According to optB88-vdW//rev-vdW-DF2, CH3CH(CH3)OH on the (110) surface of molybdenum precovered with 10.7 CO species per nm² (surface cell area 1.12 nm²) (remark: the same calculation in rev-vdW-DF2 missed its lab check on clean surfaces; it binds differently on the clean surface) has a shift in adsorption energy vs. the clean surface (positive if weaker) of 0.72 eV.

At the optB88-vdW//rev-vdW-DF2 level, atomic I adsorbed on Ru(0001) precovered with 1.3 dmbd per nm² (1.59 nm² cell, dmbd: 2,3-dimethylbutadiene) (remark: the same calculation in rev-vdW-DF2 missed its lab check on clean surfaces; the clean surface's cell may differ in width) shows a shift in adsorption energy vs. the clean surface (positive if weaker) of 0.10 eV.

At the rev-vdW-DF2 level, MeCp-precovered Rh(111) (1.9 ligands/nm²) with adsorbed N2H4 (surface cell area 1.57 nm²) (remark: this method missed its lab check on clean surfaces; the clean surface's cell may differ in width) shows a shift in adsorption energy vs. the clean surface (positive if weaker) of 0.42 eV.